Calculated properties

Crystal	Space group	System	Theory	Remark	Result	experimental value
SrLuZn2Si2	P-3m1	-	DFT-PBEsol	-	lowest optical phonon frequency at Γ (imaginary shown as negative) 92.84 cm^-1; phonon-limited in-plane resistivity ρ$_{ab}$ at 300 K 30.69 μΩ cm; ρ$_{ph}$(300 K) along c 178.9 μΩ cm; electron-phonon coupling constant λ 0.409; electron mean free path at 300 K 4.621 nm	-
4H-ZnS	-	-2.4% uniaxial strain along [11-20]	DFT-HSE06	-	calculated E$_g$^dir 3.361 eV	unstrained ZnS (4H, P63mc): band gap 3.85 eV
Bi$_3$Ga$_3$Te$_4$Se$_2$	P$\bar{1}$, #2	-	DFT (LDA)	-	calculated band gap 0.0 eV	-
ordered Ge$_{0.75}$Si$_{0.25}$	Pmma, #51	+1.5% biaxial strain in the (010) plane	PET-MAD-S 1.6 (machine-learned potential)	-	lowest optical phonon frequency at Γ (imaginary shown as negative) 70.22 cm^-1	-
Rb2Pt3Se4	Fmmm	-	DFT-PBEsol	-	lowest optical phonon frequency at Γ (imaginary shown as negative) 48.19 cm^-1	-
Sr$_2$P$_2$O$_2$S$_3$	C2/m, #12	-	DFT-PBEsol	-	lowest optical phonon frequency at Γ (imaginary shown as negative) -238.8 cm^-1	-
BiBa$_4$P$_3$O$_{10}$	P1, #1	-	DFT-r2SCAN	doubtful: this method may have relaxed the cell to another structure than the given one	static relative permittivity 16	-
NiGe$_2$	Pnnm, #58	-	DFT (LDA)	-	N(E) within ~0.4 eV of E$_F$ 0.393 states/eV per atom; maximum phonon frequency at Γ (simulation cell) 282.3 cm^-1	-
Nb6Mo	C2/m	-	DFT-PBEsol	-	Debye temperature Θ$_D$ from the average sound velocity 254.2 K	-
SrPt2In2	I4/mmm	-	DFT-r2SCAN	-	calculated band gap 0.0 eV	-
BiAuK$_2$	Cmcm, #63	-	r2SCAN+D3(BJ)	-	V/N 34 A^3/atom	-
β-Ga$_2$O$_3$	-	+2% uniaxial strain along [010], other dimensions held	DFT-r2SCAN	-	mean NN distance 1.869 angstrom; minimum distance from O to its nearest neighbors 1.838 angstrom; maximum distance from O to its first-shell neighbors 2.107 angstrom	-